First-principles data

Formula  System  Functional  Remark  Classical electron trapping barrier from configuration-coordinate potential energy curves, defect charge -2 before capture [eV]  Marcus barrier height for electron trapping at the defect with charge -2 [eV]
AlN  Ge substituting for Al adjacent to a N vacancy (Ge_Al–V_N), net spin 0 μB at charge -2 and 1 μB at charge -3  r2SCAN  such barriers missed their lab check, and real ones can be far lower  0.00  0.00